Within r2SCAN ΔSCF on r2SCAN+rVV10 geometries, a surface As atom (bonded to 3 Ga, and to Al of the adsorbate; 0.2 Å below the adsorbate-free surface's top heavy atom) beside intact adsorbed AlMe2(OiPr) on bare GaAs(110) (coverage 0.74 per nm²) (remark: its lab check passed, but had no case like this) is found to have an As 3d5/2 binding energy shift relative to the substrate peak of 0.12 eV, an initial-state component of the As 3d5/2 binding energy shift with respect to the substrate line of -0.04 eV and a core-hole screening contribution to the As 3d5/2 BE shift relative to the substrate signal of 0.16 eV.